Q: What does DD-r²SCANH give for CaAlSiO4F (space group C2/c)?
A: The DD-r²SCANH direct–fundamental gap difference Eg,dir − Eg is 0.00 eV.

Q: What does DD-r²SCANH with spin-orbit coupling give for Ca4Te3S (space group P4/mmm)?
A: The DD-r²SCANH direct–fundamental gap difference Eg,dir − Eg is 0.00 eV.